DFT results

Ba8La15WO32 in No. 166 by HSE06 → V/N 20.0 A^3/atom